DFT results

According to LAK on r²SCAN geometries, an O atom (bonded to 1 In, 1 Ga and 1 Zn; 2.68 Å from the defect) at an O vacancy holding two H (charge 0; as two H on metals; the missing O was bonded to 2 In and 1 Zn; nearest metals In at 2.1 Å, In at 2.5 Å, Zn at 2.5 Å, Zn at 2.6 Å and Zn at 3.7 Å) in a-InGaZnO4 (low density, 4.75 g/cc) (remark: such values missed their lab check; a learned potential made the glass) has a ¹⁷O NMR quadrupolar coupling parameter C_Q of 4.65 MHz.